## Te-I(0001) slab, t_film = 9.9 Å
HSE06+D3(BJ) results
vacuum work function: 4.46 eV
measured: Te (P3121): work function = 4.7 eV (contact potential)

## BiSbTe3, Si substituting for Bi in a sheet, 25% Si
PBE results
vacuum work function: 4.95 eV

## 1T-CrTe2 in P-3m1, sheet, 4 layers
LDA results
vacuum work function: 5.34 eV

## FeRh, slab model of the (110) surface, approximately 8 Å thick, with Mg on the outermost Fe sites
PBE results
vacuum work function: 4.16 eV

## tetragonal BaNi2As2(101) slab, t_film = 11.5 Å
PBEsol results
vacuum work function: 4.21 eV

## tetragonal IrPd2NiGe2(001) slab in P-4m2, t_film = 19.3 Å
PBE results
vacuum work function: 4.67 eV

## hexagonal WSi2 in P6422, (11-20) surface, 10.0 Å film
r2SCAN results
vacuum work function: 4.57 eV
measured: WSi2 (I4/mmm): work function = 4.7 eV (approximate mid-value of reported values)

## orthorhombic SnMoS4 in Pmmn, free-standing 2D crystal, layer number N = 1
PBE+D3(BJ) results
vacuum work function: 5.85 eV